Computed values

With HSE06, we obtain for Zn₂InAl₃O₈ in R-3m (at 12 GPa) a calculated smallest direct gap of 5.070 eV. Calculations on Tl₆CoO₄ in P4₂/nmc with r2SCAN yield a magnetic moment of 0.3 μB per atom.